monoclinic InErCs$_{2}$Br$_{6}$ [C2/c, monoclinic] was studied in r2SCAN+rVV10, where its mean atomic volume equals 37 A^3/atom.
TmCrGe [Pnma] was studied in r2SCAN, where its mean atomic volume equals 20 A^3/atom.